Calculated properties

formula  space group  case  theory  remark  specific surface energy [J m-2]
antiperovskite Mn3ZnN  -  (111) surface  r2SCAN  -  1.69
Zr2Ni3Si  P63/mmc  (11-23) surface, spin polarisation off  PBEsol  -  2.29
CaPt3O6  Cmmm  (001) surface  r2SCAN+rVV10  may be polar  1.79
BiSbO4  P21/c  (10-2) surface  r2SCAN+rVV10  -  0.70
Rh6AgGa5  Cmmm  (100) surface  r2SCAN  -  1.62
CaGa2P2  P63/mmc  (10-11) surface  r2SCAN+rVV10  may be polar  1.10
U3Co2Si7  Cmmm  (151) surface  r2SCAN  -  1.43
CuAlTe2  I-42d  (112) surface  r2SCAN+rVV10  may be polar  0.62